Simulation summary

## Cu2O(100) model of the Cu native oxide, with 5.6 bridging OH sites per nm², reaction [C4H9S]* + Ru(tmm)(CO)3 → [C4H9S]Ru(tmm)(CO)2* + CO (Ru(tmm)(CO)3 = tricarbonyl(trimethylenemethane)ruthenium) at a full inhibitor layer of butanethiol (bound by BuSH + OH* → C4H9S* + H2O; 5.6 per nm²), A = 1.43 nm² per cell
optB88-vdW//r2SCAN+rVV10 results
remark: not checked against measurements; from a constrained structure, not a true saddle
TS energy relative to separated reactants: 6.01 eV
activation energy from the adsorbed state: 6.51 eV

## a-SiO2 slab with 4.1 surface OH per nm², reaction Ru(C6H6)(chd) → Ru(C6H6)* + chd (Ru(C6H6)(chd) = (benzene)(1,3-cyclohexadiene)ruthenium) at a full inhibitor layer of bis(dimethylamino)dimethylsilane (bound by SiMe2(NMe2)2 + H* → SiC4H12N* + C2H7N; 2.1 per nm²), less one molecule per cell,, A = 1.45 nm² per cell
optB88-vdW//r2SCAN+rVV10 results
remark: not checked against measurements; from a constrained structure, not a true saddle; one patch of a glass that a learned potential made; the constraint may raise the top; the reference layer relaxed to a lower form; the slab has a lower form; the true top may be higher
TS energy relative to separated reactants: 2.52 eV
activation energy from the adsorbed state: 3.61 eV
ETS(inhibited) − ETS(uninhibited), each at its best site: 2.19 eV

## amorphous Al2O3 with 7.2 OH per nm², reaction [C2H2N3]H* + MoCl5 → [C2H2N3]MoCl4* + HCl at a full inhibitor layer of 1,2,4-triazole (bound by triazole + OH* → C2H2N3* + H2O; 2.7 per nm²), less one molecule per cell,, 1.11 nm² cell
r2SCAN+rVV10 results
remark: not checked against measurements; an unconfirmed saddle; one patch of a glass that a learned potential made; the slab has a lower form
TS energy relative to separated reactants: 1.33 eV
activation energy from the adsorbed state: 3.08 eV

## amorphous Ta2O5 with 4.7 OH per nm², reaction [C5H13O2Si]* + Ru(tmm)(CO)3 → [C5H13O2Si]Ru(tmm)(CO)2* + CO (Ru(tmm)(CO)3 = tricarbonyl(trimethylenemethane)ruthenium) at a full inhibitor layer of trimethoxy(propyl)silane (bound by Si(nPr)(OMe)3 + H* → SiC5H13O2* + CH4O; 1.6 per nm²), less one molecule per cell,, 1.27 nm² cell
rev-vdW-DF2//r2SCAN+rVV10 results
remark: not checked against measurements; an unconfirmed saddle; one patch of a glass that a learned potential made; the slab has a lower form
TS energy relative to separated reactants: 1.39 eV
activation energy from the adsorbed state: 1.97 eV

## clean W(110), reaction HfCp2Cl2 → Hf(C5H5)2Cl* + Cl* (HfCp2Cl2 = dichlorobis(cyclopentadienyl)hafnium) at a full inhibitor layer of (dimethylamino)trimethylsilane (bound by SiMe3(NMe2) → SiC5H14N* + ½ H2; 2.0 per nm²), A = 1.48 nm² per cell
optB88-vdW//r2SCAN+rVV10 results
remark: not checked against measurements; its electronic state is in doubt; the inhibitors move aside, over an unknown barrier
TS energy relative to separated reactants: 0.38 eV
activation energy from the adsorbed state: 1.14 eV

## clean Ru(0001), reaction [C4H9S]* + Ru(PhEt)(Et-chd) → [C4H9S]Ru(PhEt)* + Et-chd (Ru(PhEt)(Et-chd) = (1-ethyl-1,4-cyclohexadiene)(ethylbenzene)ruthenium) at a full inhibitor layer of butanethiol (bound by BuSH → C4H9S* + ½ H2; 5.7 per nm²), less one molecule per cell,, A = 1.57 nm² per cell
optB88-vdW//r2SCAN+rVV10 results
remark: not checked against measurements; a structure isn't fully relaxed; from a constrained structure, not a true saddle; its electronic state is in doubt
TS energy relative to separated reactants: 4.18 eV
activation energy from the adsorbed state: 5.24 eV

## Si22C22O33H66 model of organosilicate glass (SiCOH) with a methyl-to-silicon ratio of 1, reaction Si-O + NH3 → Si-NH2 + H-O of one molecule with one Si-O bond, lowest obtained in a survey of bonds of the same type
PBE0-D3(BJ) on r2SCAN+rVV10 geometries results
remark: barely checked against measurements; the glass is a bond-switching model; probably about 0.2 eV too low, to judge by coupled cluster on molecules
ETS (vs. free gas + empty glass): 0.95 eV

## clean Mo(110), reaction AlEt3 → AlEt2* + Et* (AlEt3 = triethylaluminium) at a full inhibitor layer of aniline (bound by aniline → C6H6N* + ½ H2; 2.6 per nm²), A = 1.54 nm² per cell
optB88-vdW//r2SCAN+rVV10 results
remark: not checked against measurements; from a constrained structure, not a true saddle; the inhibitors move aside, over an unknown barrier; the true top may be higher
TS energy relative to separated reactants: 2.02 eV
activation energy from the adsorbed state: 3.16 eV
ETS(inhibited) − ETS(uninhibited), each at its best site: 4.09 eV

## P-doped amorphous SiO2 (PSG) with eight Si atoms for every P atom (simulation cell Si32P4O74), reaction Si-O + HBr → Si-Br + H-O of one molecule with one Si-O bond, at a typical Si–O–Si linkage of 158°, breaking bond 1.61 Å, target Si bonded to 4 O, leaving O to 2 Si
r2SCAN on r2SCAN+rVV10 geometries results
remark: barely checked against measurements; the glass is a bond-switching model; probably about 0.2 eV too low, to judge by coupled cluster on molecules
ETS (vs. free gas + empty glass): 2.26 eV
barrier to reaction from the molecule's energetically most favourable state beside the bond: 2.11 eV

## hydrogenated amorphous silicon carbide (a-SiC:H, 42 at.% H, Si40C44H60 cell), reaction Si-Si + H2O → Si-OH + H-Si of one molecule with one Si-Si bond, typical-bond average, N = 3
r2SCAN on r2SCAN+rVV10 geometries results
remark: barely checked against measurements; the glass is a bond-switching model; probably about 0.2 eV too low, to judge by coupled cluster on molecules; many such bonds gave no path
ETS (vs. free gas + empty glass): 2.75 eV
barrier to reaction from the molecule's energetically most favourable state beside the bond: 2.82 eV

## clean TiN(100), reaction [C4H9S]* + Ru(dmbd)(CO)3 → [C4H9S]Ru(dmbd)(CO)2* + CO (Ru(dmbd)(CO)3 = tricarbonyl(2,3-dimethylbutadiene)ruthenium) at a full inhibitor layer of butanethiol (bound by BuSH → C4H9S* + ½ H2; 5.6 per nm²), A = 1.78 nm² per cell
optB88-vdW//r2SCAN+rVV10 results
remark: not checked against measurements; from a constrained structure, not a true saddle; the reference layer relaxed to a lower form
TS energy relative to separated reactants: 4.64 eV

## a-TiO2 slab with 4.1 surface OH per nm², reaction [C2H3O2]* + TiCl4 → Cl* + [C2H3O2]TiCl3* at a full inhibitor layer of acetic acid (bound by AcOH + OH* → C2H3O2* + H2O; 4.1 per nm²), less one molecule per cell,, A = 1.46 nm² per cell
rev-vdW-DF2//r2SCAN+rVV10 results
remark: not checked against measurements; one patch of a glass that a learned potential made
TS energy relative to separated reactants: 0.42 eV
activation energy from the adsorbed state: 1.08 eV
E(adsorbed products) − E(separated reactants): -0.62 eV

## a-HfO2 slab with 6.7 surface OH per nm², reaction O-[C4H12NSi]* + HfCp2Me2 → O-Hf(C5H5)2Me* + [C4H12NSi]Me (HfCp2Me2 = bis(cyclopentadienyl)dimethylhafnium) at a full inhibitor layer of bis(dimethylamino)dimethylsilane (bound by SiMe2(NMe2)2 + H* → SiC4H12N* + C2H7N; 1.7 per nm²), less one molecule per cell,, A = 1.19 nm² per cell
HSE06-D3(BJ)//r2SCAN+rVV10 results
remark: not checked against measurements; an unconfirmed saddle; one patch of a glass that a learned potential made; other bonds change too
TS energy relative to separated reactants: 1.51 eV
activation energy from the adsorbed state: 2.95 eV

## beta-Si3N4 (0001) with 6.0 OH and 6.0 NH groups per nm², reaction O-H* + Hf(NMe2)4 → O-Hf(NMe2)3* + HNMe2 (Hf(NMe2)4 = tetrakis(dimethylamido)hafnium) at a full inhibitor layer of bis(dimethylamino)dimethylsilane (bound by SiMe2(NMe2)2 + H* → SiC4H12N* + C2H7N; 2.0 per nm²), less one molecule per cell,, A = 1.50 nm² per cell
HSE06-D3(BJ)//r2SCAN+rVV10 results
remark: not checked against measurements; an unconfirmed saddle; the slab has a lower form
TS energy relative to separated reactants: -1.18 eV
activation energy from the adsorbed state: 0.02 eV
ETS(inhibited) − ETS(uninhibited), each at its best site: -0.18 eV

## organosilicate glass (SiCOH) with CH2 as a quarter of its bridges (modelled as Si32C16O48H32), reaction Si-O + NH3 → Si-NH2 + H-O of one molecule with one Si-O bond, at one 1.64 Å bond picked as typical, with the attacked Si bonded to 2 O and 2 C, and the leaving O to 2 Si at an angle of 131° to the bond
r2SCAN+rVV10 results
remark: barely checked against measurements; the glass is a bond-switching model; probably about 0.2 eV too low, to judge by coupled cluster on molecules
ETS (vs. free gas + empty glass): 2.02 eV
barrier to reaction from the molecule's energetically most favourable state beside the bond: 2.29 eV

## hydroxylated wurtzite ZnO(0001), with 5.6 bridging OH per nm², reaction O-H* + RuO4 → O-RuO3(OH)*, 1.08 nm² cell
r2SCAN+rVV10 results
remark: this method missed its lab check on barriers; a higher saddle may lie on the way; the path was followed in a higher electronic state; the polar slab has an unscreened field
TS energy relative to separated reactants: -0.94 eV

## a-Al2SiO5, reaction Si-O + H2O → Si-OH + H-O of one molecule with one Si-O bond, one scissile bond (1.61 Å, chosen for a low TS), attacked Si center bound to 4 O, leaving-group O to 1 Si and 1 Al at 122° to the scissile bond
r2SCAN+rVV10 results
remark: barely checked against measurements; a learned potential made the glass; other bonds change too; probably about 0.2 eV too low, to judge by coupled cluster on molecules; the search is unsure in glasses with a metal; the attacked bond doesn't fully break
ETS (vs. free gas + empty glass): -0.44 eV

## clean (001) surface of C54-TiSi2, reaction Ru(tmm)(CO)3 → Ru(tmm)(CO)2* + CO* (Ru(tmm)(CO)3 = tricarbonyl(trimethylenemethane)ruthenium) at a full inhibitor layer of 3-hexyne (bound by hexyne → C6H9* + H*; 2.6 per nm²), A = 1.57 nm² per cell
rev-vdW-DF2//r2SCAN+rVV10 results
remark: not checked against measurements; an unconfirmed saddle; the slab has a lower form
TS energy relative to separated reactants: 1.12 eV
activation energy from the adsorbed state: 1.44 eV
ETS(inhibited) − ETS(uninhibited), each at its best site: 3.38 eV

## amorphous SiOCN containing 11 atomic percent hydrogen (modeled as Si40O40N18C10H14), reaction Si-O + H2O → Si-OH + H-O of one molecule with one Si-O bond, typical-bond average, N = 3
PBE0-D3(BJ) on r2SCAN+rVV10 geometries results
remark: barely checked against measurements; the glass is a bond-switching model; probably about 0.2 eV too low, to judge by coupled cluster on molecules; at some sites the attacked bond doesn't fully break
ETS (vs. free gas + empty glass): 1.53 eV
barrier to reaction from the molecule's energetically most favourable state beside the bond: 2.12 eV

## a-CaMgSi2O6, reaction Ca-O + H2O → Ca-OH + H-O of one molecule with one Ca-O bond, for a single typical 2.27 Å bond, target Ca 6-fold coordinated by O, leaving O attached to 1 Si and 2 Ca at 117° and 135° to the bond
r2SCAN on r2SCAN+rVV10 geometries results
remark: barely checked against measurements; a learned potential made the glass; other bonds change too; probably about 0.2 eV too low, to judge by coupled cluster on molecules; the search is unsure in glasses with a metal; the attacked bond doesn't fully break
ETS (vs. free gas + empty glass): 1.42 eV

## hydroxylated m-ZrO2(-111) with 4.5 bridging OH/nm², reaction [C2H5O]* + Ru(EtCp)2 → EtCp* + [C2H5O]Ru(EtCp) (Ru(EtCp)2 = bis(ethylcyclopentadienyl)ruthenium) at a full inhibitor layer of ethanol (bound by EtOH + OH* → C2H5O* + H2O; 4.5 per nm²), less one molecule per cell,, A = 1.33 nm² per cell
ωB97M-V//r2SCAN+rVV10 results
remark: not checked against measurements; a higher saddle may lie on the way; from a constrained structure, not a true saddle; the constraint may raise the top
TS energy relative to separated reactants: 3.30 eV
activation energy from the adsorbed state: 4.36 eV

## clean Cu(111), reaction [C4H9O3P]H* + Hf(NMe2)4 → [C4H9O3P]Hf(NMe2)3* + HNMe2 (Hf(NMe2)4 = tetrakis(dimethylamido)hafnium) at a full inhibitor layer of butylphosphonic acid (bound by BuPO3H2 → PC4H10O3* + ½ H2; 5.4 per nm²), A = 1.48 nm² per cell
r2SCAN+rVV10 results
remark: not checked against measurements; from a constrained structure, not a true saddle
TS energy relative to separated reactants: 2.24 eV
activation energy from the adsorbed state: 2.78 eV

## a-Si2N2O, reaction Si-N + HF → Si-F + H-N of one molecule with one Si-N bond, one bond chosen as representative, 1.75 Å long, coordination 4 N at the attacked Si and 3 Si at the leaving N, angles to the bond at that N 109° and 121°
r2SCAN+rVV10 results
remark: barely checked against measurements; a learned potential made the glass; probably about 0.2 eV too low, to judge by coupled cluster on molecules; the attacked bond doesn't fully break
ETS (vs. free gas + empty glass): 1.49 eV
barrier to reaction from the molecule's energetically most favourable state beside the bond: 1.94 eV

## hydrogenated amorphous silicon nitride (SiN:H) with 20% H (modelled as Si44N62H26), reaction Si-N + CH3OH → Si-OCH3 + H-N of one molecule with one Si-N bond, at one 1.76 Å bond picked as typical, with the attacked Si bonded to 4 N, and the leaving N to 1 H and 2 Si at angles of 103° and 121° to the bond
r2SCAN on r2SCAN+rVV10 geometries results
remark: barely checked against measurements; the glass is a bond-switching model; probably about 0.2 eV too low, to judge by coupled cluster on molecules; the attacked bond doesn't fully break
ETS (vs. free gas + empty glass): 3.03 eV